First-principles data

Crystal & System & Functional & Remark & Result \\
\hline
amorphous SiO$_2$ with 4.1 OH/nm² & reaction O-Si(SiCl3)Cl2* + H2O → O-Si(SiCl3)Cl(OH)* + HCl (co-reactant's ligand exchange; following O-H* + Si2Cl6 → O-Si(SiCl3)Cl2* + HCl; the grafted Si is bonded to one O of the surface; SiCl3 = trichlorosilyl), surface cell area 1.45 nm² & r2SCAN+rVV10 & this method missed its lab check on barriers; a higher saddle may lie on the way; one patch of a glass that a learned potential made & activation barrier relative to the adsorbed state 0.56 eV; ΔE$_{TS}$ with reactants at infinite separation as reference 0.01 eV; energy barrier of the reverse surface reaction, from adsorbed products 0.57 eV \\
Si(111), with one H on each top Si atom & etch step (*Si)GeH2Cl + HF(g) + H2O(g) → *SiH + GeH2ClF(g) + H2O(g) (HF breaking the last Ge-Si back bond, with H2O as the proton's relay), 1.15 nm² cell & rev-vdW-DF2//r2SCAN+rVV10 & r2SCAN+rVV10 missed its lab check on barriers & activation barrier relative to the adsorbed state 1.83 eV; saddle-point energy relative to the separated reactants 1.07 eV; transition-state energy relative to the adsorbed products 1.54 eV \\